| formula | symmetry | case | theory | result |
|---|---|---|---|---|
| Ca1 P2 Rh2 | I4/mmm | - | LAK | density of states within about 0.4 eV of the Fermi level 0.493 states/eV per atom |
| NbSiSb | P4/nmm | (100) surface, 5.4 Å film | r²SCAN | mean distance to the nearest neighbour 2.658 Å; distance between the film's outermost nuclei 3.756 Å; shortest distance between two atoms 2.481 Å |